bare TiN(100), surface Ti atom (bonded to 5 N, and to Cl of the adsorbate; level with the adsorbate-free surface's top heavy atom; one of 4 alike) beside the adsorbed product of the step TaCl5 → TaCl4* + Cl*, coverage 0.86 per nm²
functional: r2SCAN+rVV10
remark: the product may have lower forms
min. Ti-N bond distance: 2.07 Å
longest Ti–N bond length: 2.19 Å
d(Ti–Cl_ads): 2.54 Å

Mo(110), with half a layer of O in threefold hollows (2×1), Ti atom (bonded to 4 N, and to 2 O of the surface) of intact adsorbed Ti(NMe2)4, coverage 0.89 per nm²
functional: r2SCAN+rVV10
remark: at best metastable, as a reacted form is lower
min. Ti-N bond distance: 1.92 Å
longest Ti–N bond length: 2.25 Å
length of the shortest bond from titanium to surface oxygen: 2.07 Å
maximum bond length r_max(Ti–O_surf): 2.30 Å
height relative to the topmost heavy atom of the surface before adsorption: 1.8 Å